r²SCAN gives Nb3Al2C [P4132, cubic] a one-dimensional r.m.s. amplitude of vibration of niobium atoms at 298 K of 0.055 Å, a one-dimensional r.m.s. amplitude of vibration of aluminum atoms at 298 K of 0.068 Å and a one-dimensional r.m.s. amplitude of vibration of carbon atoms at 298 K of 0.065 Å.
r²SCAN+rVV10 predicts that Ba2As [I4/mmm, tetragonal] has a percentage lattice strain Δa/a at 1% volume dilatation of 0.44 and an axial strain ε_c (%) at a volume strain of 1% of 0.13.
r²SCAN gives lacroixite (NaAl(PO4)F) a highest polar LO phonon frequency of 1173 cm-1.
r²SCAN + spin-orbit coupling gives conduction electrons in LaBi5O9 [Cm, monoclinic] a peak τ-scaled power factor σS²/τ at 300 K of 6.7 ×10¹⁰ W/(m K² s), a peak τ-scaled power factor σS²/τ at 600 K of 14 ×10¹⁰ W/(m K² s) and a peak τ-scaled power factor σS²/τ at 900 K of 23 ×10¹⁰ W/(m K² s).